Computed values

cubic niobium-three-tin, (001)-plane biaxial strain: +1.5% | PBE | DOS near E_F (about ±0.2 eV): 1.286 states/eV per atom
alpha-elemental bismuth, P = 2 GPa | PBEsol (remark: doubtful) | DOS near E_F (about ±0.2 eV): 0.065 states/eV per atom